First-principles data

According to LAK on r²SCAN geometries, the O atom (of those within 4 Å) whose 1s level changes most at an O vacancy holding one H (charge +1) in amorphous Ga-Zn-O with Ga:Zn = 1:1 (remark: such values missed their lab check; a learned potential made the glass; some sites include a lasting rearrangement of the glass) has a ¹⁷O C_Q magnitude (mean of 24 sites) of 4.20 MHz, a minimum magnitude of the ¹⁷O quadrupolar coupling constant C_Q over 24 sites of 1.64 MHz, a maximum magnitude of the ¹⁷O quadrupolar coupling constant C_Q over 24 sites of 5.85 MHz, a variability (1 SD) in the magnitude of the ¹⁷O QCC (C_Q) across 24 sites of 1.36 MHz, an unsigned ¹⁷O QCC (C_Q), avg. of the 9 O(2 Ga, 1 Zn) sites of 5.15 MHz and an unsigned ¹⁷O QCC (C_Q), avg. of the 6 O(2 Ga, 2 Zn) sites of 2.15 MHz. At the HSE06 on r²SCAN geometries level, a hydroxyl's O at interstitial H (charge +1) in amorphous form of InGaZnO₄ (remark: such values missed their lab check; a learned potential made the glass; some sites aren't minima in HSE06; some sites include a lasting rearrangement of the glass) shows an unsigned ¹⁷O QCC (C_Q), avg. of the 12 O(1 In, 2 Zn) sites of 5.18 MHz.